Formula & Theory & Remark & Thermochemical threshold energy at 0 K [eV] \\
\hline
the gas-phase dissociative ionization e⁻ + Ge(NMe2)4 → Ge(NMe2)3 + NMe2⁺ (rearranged) + 2 e⁻ & B2GP-PLYP-D3(BJ)//ωB97X-D3(BJ) & not checked against measurements & 8.89 \\